Calculated properties

When β-tin elemental silicon [I41/amd] is calculated with WC, the electronic DOS in a window of about ±0.2 eV centered on the Fermi energy is 0.352 states/eV per atom and the average Fermi velocity is 12.81 10⁵ m/s.
When Pb2TiTaO6 [P4/mmm] (uniaxial ε_[110] = +1.6%, ε_⊥ = 0) is calculated with LDA, the electronic DOS in a window of about ±0.2 eV centered on the Fermi energy is 0.277 states/eV per atom, the ΔE vs. the undeformed cell is 2.894 meV atom⁻¹ and the longitudinal stress in uniaxial tension (+) or compression (−) is 4.627 GPa.